Computed values

At the transition-state theory on HSE06-D3(BJ)//r2SCAN+rVV10 level, the etch step (*Ge)3GeH + MeOH(g) → (*Ge)3Ge(OCH3) + H2(g) (MeOH replacing H) on Ge(111) with a single hydrogen atom chemisorbed on each first-layer germanium atom (1.25 nm² slab model) (remark: r2SCAN+rVV10 missed its lab check on barriers) shows a log10 of the rate of passage through the TS in s⁻¹ per free site from the gas-phase reactant at 1 Torr and 25 °C of -22.9, a log10 of the rate of passage through the TS in s⁻¹ per free site from the gas-phase reactant at 1 Torr and 250 °C of -12.3, a log10 of the rate of passage through the TS in s⁻¹ per free site from the gas-phase reactant at 1 Torr and 600 °C of -6.4, a log10 of the elementary-step rate constant in s⁻¹ from the adsorbed state at T = 25 °C of -15.9 and a log10 of the elementary-step rate constant in s⁻¹ from the adsorbed state at T = 250 °C of -4.2.
According to transition-state theory on HSE06-D3(BJ)//r2SCAN+rVV10, the reaction Ga-O-H* + GaMe3 → Ga-O-GaMe2* + CH4 (next cycle's ligand exchange; following O-H* + GaMe3 → O-GaMe2* + CH4 and then O-GaMe2* + H2O → O-GaMe(OH)* + CH4 and then O-GaMe(OH)* + H2O → O-Ga(OH)2* + CH4; the grafted Ga is bonded to one O and one OH of the surface) on α-cristobalite SiO2(101) with 4.9 single silanols per nm² (1.63 nm² cell) (remark: r2SCAN+rVV10 missed its lab check on barriers; a higher saddle may lie on the way; a lower path may exist; the starting surface has a lower form) has a lg(r/s⁻¹) per vacant site for reaction from the gas phase at 100 °C and 1 Torr of -0.9, a lg(r/s⁻¹) per vacant site for reaction from the gas phase at 200 °C and 1 Torr of -0.5, a lg(r/s⁻¹) per vacant site for reaction from the gas phase at 300 °C and 1 Torr of -0.2, a lg(r/s⁻¹) per vacant site for reaction from the gas phase at 400 °C and 1 Torr of 0.0, a log10 surface reaction rate constant (s⁻¹, from the adsorbed state, 100 °C) of 0.2 and a log10 surface reaction rate constant (s⁻¹, from the adsorbed state, 200 °C) of 3.1.
According to transition-state theory on rev-vdW-DF2//r2SCAN+rVV10, the etch step F2(g) → F (on the site's neighbour Si) + F (on the site's own Si), with the surface's Si-Si parted (the first reaction of F2 near the Si-Si back bond of (*Si)(*SiF)2SiF) on Si(110) with a single fluorine atom chemisorbed on each first-layer silicon atom (1.25 nm² slab model) (remark: r2SCAN+rVV10 missed its lab check on barriers; another bond may react more easily) has a log10 of the rate of passage through the TS in s⁻¹ per free site from the gas-phase reactant at 1 Torr and 25 °C of 3.5, a log10 of the rate of passage through the TS in s⁻¹ per free site from the gas-phase reactant at 1 Torr and 250 °C of 3.5, a log10 of the rate of passage through the TS in s⁻¹ per free site from the gas-phase reactant at 1 Torr and 600 °C of 3.7 and a log10 of the elementary-step rate constant in s⁻¹ from the adsorbed state at T = 25 °C of 11.4.
According to transition-state theory on HSE06-D3(BJ)//r2SCAN+rVV10, the reaction N-SiBr3* + NH3 → N-SiBr2(NH2)* + HBr (co-reactant's ligand exchange; following N-H* + SiBr4 → N-SiBr3* + HBr; the grafted Si is bonded to one NH of the surface) on β-Si3N4(0001) (NH2: 6.0/nm², NH: 6.0/nm²) (lateral cell size 1.50 nm²) (remark: r2SCAN+rVV10 missed its lab check on barriers; the products lie above the transition state) has a lg(r/s⁻¹) per vacant site for reaction from the gas phase at 100 °C and 1 Torr of -1.1, a lg(r/s⁻¹) per vacant site for reaction from the gas phase at 200 °C and 1 Torr of -0.4, a lg(r/s⁻¹) per vacant site for reaction from the gas phase at 300 °C and 1 Torr of 0.1, a lg(r/s⁻¹) per vacant site for reaction from the gas phase at 400 °C and 1 Torr of 0.5, a log10 surface reaction rate constant (s⁻¹, from the adsorbed state, 100 °C) of 6.7 and a log10 surface reaction rate constant (s⁻¹, from the adsorbed state, 200 °C) of 8.3.
According to transition-state theory on HSE06-D3(BJ)//r2SCAN+rVV10, the reaction PH3(g) → PH2* + H* (dissociative adsorption; PH2 goes to the Ga atom and H to the As atom) at two top atoms that face each other across a trough (bare Ga and bare As) on clean (110) face of GaAs (lateral cell area of 1.35 nm²) (remark: r2SCAN+rVV10 missed its lab check on barriers) has a log rate (base 10, s⁻¹ per free site) with the gas at 1 Torr as the initial state, at 400 °C of 4.2, a log rate (base 10, s⁻¹ per free site) with the gas at 1 Torr as the initial state, at 550 °C of 3.9, a log rate (base 10, s⁻¹ per free site) with the gas at 1 Torr as the initial state, at 700 °C of 3.7, a log10 k_ads→TS (k in s⁻¹) at 400 °C of 7.8, a log10 k_ads→TS (k in s⁻¹) at 550 °C of 8.6 and a log10 k_ads→TS (k in s⁻¹) at 700 °C of 9.2.